* niobium phosphide (I41md): PET-OMat-S (machine-learned potential) volume per atom 16.2 Å³ per atom
* NbW2MoSe8 (Imm2), pressurized to 1.5 GPa: GFN1-xTB (tight binding) volume per atom 18.2 Å³ per atom
* Mo2SSe3 (Pmn21), -2.4% equibiaxial strain in (001): r2SCAN+D3(BJ) volume per atom 19.1 Å³ per atom
* titanium monosilicide (Cmmm): DFT (PBE) volume per atom 14.6 Å³ per atom